When substitutional Al complexed with substitutional B in diamond cubic Si (charge -1, spin 1/2, about C3v symmetry, nucleus: Si with 4 Si at 2.36 to 2.40 Å, 3.61 Å from the atom with the most spin, mean of 3 alike) is calculated with PBEsol on HSE06 geometries (remark: probably depends on the cell's size; the isotropic part lacks core polarization), the isotropic ²⁹Si hyperfine coupling a is -15.1 MHz and the axial ²⁹Si hyperfine coupling b (A∥ = a + 2b) is -4.61 MHz.